Ti2Rh3Cu in P-3m1, neutral Cu vacancy, 36-atom cell
functional: HISS
density of states within about 0.4 eV of the Fermi level: 0.223 states/eV per atom

LaY4Ag in P4/mmm
functional: MACE-MPA-0 (machine-learned potential)
shear modulus (Hill average): 20.47 GPa
Young's modulus (Hill average): 52.55 GPa
elastic constant C11: 73.60 GPa
elastic constant C12: 19.14 GPa
elastic constant C13: 32.34 GPa
elastic constant C33: 50.74 GPa

Mo₂SnS₆ in P3m1, neutral Sn-on-S antisite (Sn_S) (site 4 of 6), 36-atom supercell, elemental reference states
functional: rVV10
formation energy: 2.71 eV

Ta5Nb3N6 in C2/m
functional: DFT-HSE06
density of states within about 0.4 eV of the Fermi level: 0.271 states/eV per atom
energy of mixing from Nb4N3 and Ta4N3 in the I4/mmm structure: 5.187 meV/atom

Cr₃Mo₃Ge₂ in R32
functional: DFT-r2SCAN
density: 9.070 g/cm³
mean distance to the nearest neighbour: 2.436 Å
lattice constant a: 6.739 Å
lattice constant c: 8.228 Å
mean distance from Cr to its 14 nearest neighbours: 2.763 Å
mean distance from Mo to its 14 nearest neighbours: 2.770 Å

LaAgO in P4/nmm
functional: DFT-PBEsol
formation energy: -1.98 eV per atom

Cs₄RuO₄ in C2/m, (010) surface plane, film thickness 13.2 Å
functional: BEEF-vdW
electron affinity: 2.69 eV

FeCu₂Al₄ in I4/mmm
functional: DFT-HSE06
elastic constant C33: 196.8 GPa
elastic constant C44: 88.67 GPa
Poisson's ratio (Hill average): 0.246